[DFT-PBEsol] BaAl4 (space group I4/mmm): lattice parameter along the a axis = 4.527 Å, unit cell dimension c = 11.24 Å, density = 3.534 g/cm^3, mean nearest-neighbour distance = 2.840 Å, mean interatomic distance between barium and its 16 nearest neighbouring atoms = 3.538 Å [experiment: a = 4.566 Å (BaAl4 type), density = 3.54 g/cm³ (X-ray density)]
[DFT-PBE] tetragonal FePt2Ni (space group P4/mmm): lattice parameter along the a axis = 3.865 Å, unit cell dimension c = 3.683 Å, density = 15.23 g/cm^3, mean nearest-neighbour distance = 2.669 Å, mean interatomic distance between nickel and its 12 nearest neighbouring atoms = 2.690 Å [experiment: a = 3.871, c = 3.635 Å (ferronickelplatinum), density = 15.39 g/cm³ (ferronickelplatinum)]
[PBE+D3(BJ)] TiSe2, sheet, two layers, turned 180°, Se over Ti: lattice parameter along the a axis = 3.445 Å, mean nearest-neighbour distance = 2.566 Å, distance between the outermost atomic planes = 9.524 Å, spacing d between monolayer centers in the bilayer = 6.276 Å
[PBE+D3(BJ)] GaSe, 2D sheet, two layers, turned 180°, Se over Se: lattice parameter along the a axis = 3.767 Å, mean nearest-neighbour distance = 2.460 Å, distance between the outermost atomic planes = 13.40 Å, spacing d between monolayer centers in the bilayer = 8.591 Å
[rev-vdW-DF2] GeSb2S4, sheet, two layers, parallel, S over S: lattice parameter along the a axis = 3.844 Å, mean nearest-neighbour distance = 2.656 Å, distance between the outermost atomic planes = 23.60 Å, spacing d between monolayer centers in the bilayer = 13.56 Å
[DFT-PBEsol] GaAlAs2 (space group Cm): lattice parameter along the a axis = 13.30 Å, lattice constant b = 4.013 Å, unit cell dimension c = 6.944 Å, density = 4.487 g/cm^3, mean nearest-neighbour distance = 2.455 Å, β angle of the conventional unit cell = 100.1 deg
[rev-vdW-DF2] FeBr2, 2D sheet, two layers, parallel, Br over Fe: lattice parameter along the a axis = 3.669 Å, mean nearest-neighbour distance = 2.602 Å, distance between the outermost atomic planes = 9.301 Å, spacing d between monolayer centers in the bilayer = 6.279 Å
[DFT-PBE] cubic KNbO3 (space group Pm-3m): lattice parameter along the a axis = 4.026 Å, density = 4.582 g/cm^3, mean nearest-neighbour distance = 2.180 Å, mean interatomic distance between niobium and its 6 nearest neighbouring atoms = 2.013 Å [experiment: a = 4.022 Å (cubic, phase above 435 C), density = 4.634 g/cm³ (cubic perovskite, calculated from crystal structure)]
[DFT-PBEsol] hexagonal ordered W0.5Mo0.5N (space group P63/mmc): lattice parameter along the a axis = 2.840 Å, unit cell dimension c = 11.39 Å, density = 12.86 g/cm^3, mean nearest-neighbour distance = 2.151 Å, mean interatomic distance between molybdenum and its 6 nearest neighbouring atoms = 2.212 Å
[rev-vdW-DF2] CrPI, 2D sheet: lattice parameter along the a axis = 3.569 Å, mean nearest-neighbour distance = 2.505 Å, distance between the outermost atomic planes = 3.072 Å
[PBE+D3(BJ)] BeSiCS, 2D sheet: lattice parameter along the a axis = 3.212 Å, mean nearest-neighbour distance = 1.890 Å, distance between the outermost atomic planes = 3.146 Å
[PBE+D3(BJ)] InGaSeTe, sheet: lattice parameter along the a axis = 4.038 Å, mean nearest-neighbour distance = 2.639 Å, distance between the outermost atomic planes = 5.248 Å